Calculated properties

DFT-r2SCAN run on tetragonal Ta₆WFe intermetallic in I4/mmm finished: main component V_zz of the EFG tensor at W = -19.9 ×10²¹ V/m², η of the EFG at W = 0.01
DFT-HSE06 run on orthorhombic rubidium nickel telluride Rb₂Ni₃Te₄ in Fmmm finished: theoretical band gap = 1.15 eV